1. Pd2Ni(100) slab (I4/mmm), slab thickness = 6.8 Å: DFT-LDA WF 4.96 eV
2. CoPt2Cu (I4/mmm), (100) surface, 5.7 Å film: GGA-PBEsol near-Fermi-level density of states (DOS, window half-width ≈ 0.2 eV) 1.457 states/eV per atom, spin polarization near EF -58.29 %, maximum local spin moment 2.034 μ_B
3. ordered Mg2.5Zn0.5Ag (Pbam), neutral missing Zn atom, 32-atom simulation cell: HISS near-Fermi-level density of states (DOS, window half-width ≈ 0.4 eV) 0.254 states/eV per atom
4. La8CuSn2(010) slab (P-1), slab thickness = 19.3 Å: GGA-PBEsol surface formation energy 0.96 J m-2
5. c-hafnium(IV) nitride, Ir-on-Hf substitution, site fraction 1/12: r²SCAN (remark: doubtful) substitution energy 7.38 eV
6. LaPtPdAl2(100) slab (P4/nmm), slab thickness = 8.7 Å: r²SCAN+SOC WF 3.86 eV
7. HfV (Pm-3m): MS2 (remark: doubtful: it includes the strain energy of another functional's geometry) mixing enthalpy (reference states: V and Hf, both in space group Im-3m) -76.95 meV atom⁻¹
8. Y2RuCo (Fm-3m), (110) surface, 14.1 Å film: GGA-PBEsol WF 3.62 eV